Simulation summary

r²SCAN+rVV10//rev-vdW-DF2 predicts that HCOOH(a) → COOH(a) + H(a) on Ru(101̄5) precovered with 0.6 p-cymene/nm² (1.69 nm² cell, cymene: p-cymene) (remark: the same calculation in rev-vdW-DF2 missed its lab check on clean surfaces' barriers; the search may have missed a lower arrangement of the layer; the clean surface was searched harder than the layer; the clean surface's value is doubtful; the clean surface's cell may differ in width) has an energy of the transition state less that on the clean surface, both relative to the gas of 0.15 eV.